Calculated properties

- gallium ruthenium oxide GaRuO3 (space group #155): DFT-r2SCAN magnetic moment per atom 0.00 Bohr magnetons per atom